Within r²SCAN, Rb2NaAgF6 (No. 225) is found to have a net magnetization of 0.00 μB/atom. Lu2O2Se (No. 164) was studied in rev-vdW-DF2, where its net magnetization equals 0.00 μB/atom. Within r²SCAN, Fe12NiN4 (No. 204) is found to have a net magnetization of 0.73 μB/atom. MgFe2O4 (No. 63) was studied in HSE, where its net magnetization equals 0.00 μB/atom. Experimentally, MgFe2O4 (spinel, Fd-3m) has a saturation moment per atom of 0.157 μB (extrapolated to 0 K). Gd2Fe9Al8 (No. 166) was studied in r²SCAN, where its net magnetization equals 0.21 μB/atom. NiPt (No. 166) was studied in r²SCAN, where its net magnetization equals 0.57 μB/atom. In the lab, NiPt (disordered, Fm-3m) shows a saturation moment per atom of 0.25 μB (disordered, vibrating sample magnetometer). Within r²SCAN, CsReF8 (No. 129) is found to have a net magnetization of 0.00 μB/atom. Within r²SCAN, Cs2SnF6 (No. 225) is found to have a net magnetization of 0.00 μB/atom. Within r²SCAN, LiTiOF3 (No. 1) is found to have a net magnetization of 0.00 μB/atom. GdB2C2 (No. 127) was studied in r²SCAN, where its net magnetization equals 0.00 μB/atom. Within GGA-PBE, PbHfF6 (No. 148) is found to have a net magnetization of 0.00 μB/atom. ZnCN2 (No. 119) was studied in r²SCAN+D4, where its net magnetization equals 0.00 μB/atom. CsNiO2 (Fd-3m) was studied in r²SCAN+U, where its net magnetization equals 0.00 μB/atom. MoP2O7 (No. 5) was studied in r²SCAN, where its net magnetization equals 0.00 μB/atom. Within r²SCAN, UFeGa5 (No. 123) is found to have a net magnetization of 0.00 μB/atom. Within r²SCAN, TiReSi (No. 189) is found to have a net magnetization of 0.00 μB/atom. Li2Ti2O5 (No. 129) was studied in HSE, where its net magnetization equals 0.00 μB/atom. ordered Mg0.5Zn0.5Ag (No. 225) was studied in GGA-PBE, where its net magnetization equals 0.00 μB/atom. CsRuO3 (Pbcm) was studied in r²SCAN, where its net magnetization equals 0.20 μB/atom. ordered Cs2CdTe0.5Se1.5 (No. 8) was studied in r²SCAN+rVV10, where its net magnetization equals 0.00 μB/atom. MnO(OH)2 (Cc) was studied in r²SCAN+U, where its net magnetization equals 0.00 μB/atom. NdFeNi3B (P6/mmm) was studied in r²SCAN (remark: 4f moments left out), where its net magnetization equals 0.00 μB/atom. Within r²SCAN, Zn2Be3Si5N10 (No. 1) is found to have a net magnetization of 0.00 μB/atom. Within r²SCAN, LaNiP (No. 109) is found to have a net magnetization of 0.00 μB/atom. LiCo3O6 (C2/m) was studied in r²SCAN+U, where its net magnetization equals 0.00 μB/atom. Mn2MoCl6 (No. 58) was studied in r²SCAN+U, where its net magnetization equals 0.67 μB/atom. Within GGA-PBEsol, Hf3Ta2Ir3 (No. 193) is found to have a net magnetization of 0.00 μB/atom. Within r²SCAN, BaP2N4 (No. 216) is found to have a net magnetization of 0.00 μB/atom. NaSrZn2Ge2 (No. 164) was studied in r²SCAN, where its net magnetization equals 0.04 μB/atom. Within r²SCAN, PtSn4 (No. 68) is found to have a net magnetization of 0.00 μB/atom. Within r²SCAN+U, Ce3U2O10 (No. 12) is found to have a net magnetization of 0.27 μB/atom. Within r²SCAN, La4LuS4Cl (I4/m) is found to have a net magnetization of 0.00 μB/atom.